First-principles data

## TiN(111), with a full layer of NH in the places of the next N, reaction Ru(tmm)(CO)3 → Ru(tmm)(CO)2* + CO (Ru(tmm)(CO)3 = tricarbonyl(trimethylenemethane)ruthenium), 0.93 nm² cell
optB88-vdW//r2SCAN+rVV10 results
remark: r2SCAN+rVV10 missed its lab check on barriers
activation barrier relative to the adsorbed state: 1.56 eV
transition-state energy referenced to the reactants at infinite separation: 0.98 eV

## bare (110) face of molybdenum, reaction Ta(NtBu)(NMe2)3 → Ta(NtBu)(NMe2)2* + NMe2* (Ta(NtBu)(NMe2)3 = (tert-butylimido)tris(dimethylamido)tantalum) at a full inhibitor layer of butanethiol (bound by BuSH → C4H9S* + ½ H2; 5.9 per nm²), less one molecule per cell,, 1.54 nm² cell
r2SCAN+rVV10 results
remark: not checked against measurements; from a constrained structure, not a true saddle; its electronic state is in doubt; the inhibitors move aside, over an unknown barrier
activation barrier relative to the adsorbed state: 6.13 eV

## amorphous Al2O3 with 7.2 OH/nm², reaction Si3H8 → SiH(SiH3)2* + H* (with one of the surface's OH pulled off it and onto the Si in the product's settled form, so that the unit has no bond to the surface), 1.11 nm² cell
r2SCAN+rVV10 results
remark: this method missed its lab check on barriers; a higher saddle may lie on the way; includes a surface proton's move; one patch of a glass that a learned potential made; the slab has a lower form
activation barrier relative to the adsorbed state: 1.48 eV

## amorphous Ta2O5 with 4.7 OH per nm², carrying the product of O-H* + Ru(cymene)(chd) → O-Ru(cymene)(chd·H)*, reaction Ru(cymene)(chd·H)* + H2 → RuH(cymene)* + chd·H2, 1.27 nm² cell
rev-vdW-DF2//r2SCAN+rVV10 results
remark: not checked against measurements; a higher saddle may lie on the way; a lower path may exist; one patch of a glass that a learned potential made; other bonds change too; the saddle may be that of another motion; the slab has a lower form
activation barrier relative to the adsorbed state: 1.07 eV
transition-state energy referenced to the reactants at infinite separation: 0.95 eV
largest barrier from a minimum on the path itself: 1.30 eV

## hydroxylated hexagonal La2O3(0001), with 10.0 OH per nm², reaction O-H* + RuO4 → O-RuO3(OH)*, 1.20 nm² cell
rev-vdW-DF2//r2SCAN+rVV10 results
remark: r2SCAN+rVV10 missed its lab check on barriers; an electron probably moves on adsorption; its electronic state is in doubt; the slab has a lower form; the surface has many forms, and lower ones may exist
activation barrier relative to the adsorbed state: 0.50 eV

## bare (0001) face of ruthenium, reaction Hf(MeCp)2Me2 → HfC7H10* + C6H7* + CH3* (in which further bonds part too; Hf(MeCp)2Me2 = dimethylbis(methylcyclopentadienyl)hafnium), 1.57 nm² cell
rev-vdW-DF2//r2SCAN+rVV10 results
remark: r2SCAN+rVV10 missed its lab check on barriers; a higher saddle may lie on the way; a lower path may exist; other bonds change too; the adsorbed molecule has a nearly broken bond; the saddle may be that of another motion
activation barrier relative to the adsorbed state: 0.07 eV

## bare TaN(100), cubic phase, distorted, reaction [C2H3O2]* + MoO2Cl2 → Cl* + [C2H3O2]MoO2Cl* at a full inhibitor layer of acetic acid (bound by AcOH → C2H3O2* + ½ H2; 5.2 per nm²), 1.54 nm² cell
r2SCAN+rVV10 results
remark: not checked against measurements; an unconfirmed saddle; the adsorbed precursor is ionized, so this holds only at about one per cell; the ideal slab's distortion is peculiar to this cell
activation barrier relative to the adsorbed state: 0.99 eV

## β-Si3N4(0001) with 6.0 OH and 6.0 NH per nm², carrying the product of O-H* + RuCpEt(CO)2 → O-Ru(C5H5)(CO)2* + C2H6, reaction Ru(C5H5)(CO)2* + H2 → RuH(CO)2* + CpH, 1.50 nm² cell
rev-vdW-DF2//r2SCAN+rVV10 results
remark: not checked against measurements; a lower path may exist; the slab has a lower form
activation barrier relative to the adsorbed state: 2.01 eV
transition-state energy referenced to the reactants at infinite separation: 1.93 eV